ZnAuBa (space group No. 71)
functional: r²SCAN
DOS at EF: 0.58 per eV per atom

AuMgKTe2 (space group No. 67)
functional: r²SCAN+rVV10
calculated minimum direct band gap: 2.25 eV
calculated electronic band gap Eg with SOC included: 2.03 eV

C11H9CuN2O6P (space group No. 2)
functional: r²SCAN+rVV10
n(N 2p) per atom summed over filled states: 3.5
band center ε_2p − E_VBM of occupied N states: -5.11 eV
n(H 1s) per atom summed over filled states: 0.6
band center ε_1s − E_VBM of occupied H states: -6.53 eV
n(Cu 3d) per atom summed over filled states: 9.2
band center ε_3d − E_VBM of occupied Cu states: -2.06 eV

Nb3PaK4O12 (space group No. 229)
functional: HSE
calculated electronic band gap Eg with SOC included: 3.39 eV

Zn4Pd3MgLa2 (space group No. 115)
functional: r²SCAN
n(La 5d) per atom summed over filled states: 2.4
occupied La 5d band centre relative to EF: -2.23 eV
n(La 4f) per atom summed over filled states: 0.2
occupied La 4f band centre relative to EF: -1.81 eV
n(Pd 4d) per atom summed over filled states: 9.5
occupied Pd 4d band centre relative to EF: -3.25 eV

C14H15O22S4Sc3 (space group No. 2)
functional: r²SCAN+rVV10
conduction-band mass along the layers: 3.5 m_0
DOS effective mass md* of the conduction band: 5.3 m_0
effective density of states in the conduction band at room temperature: 3e+20 cm⁻³
spacing of the two lowest CBs: 0.09 eV
hole eff. mass: 4.7 m_0
hole effective mass parallel to the layers: 24 m_0

RhCuKBr6 (space group No. 5)
functional: r²SCAN+rVV10
magnetic moment on the copper atom: 0.52 Bohr magnetons
magnetic moment on the rhodium atom: 0.03 Bohr magnetons

PdRh6Mn (space group No. 123)
functional: r²SCAN
DOS at EF: 1.45 per eV per atom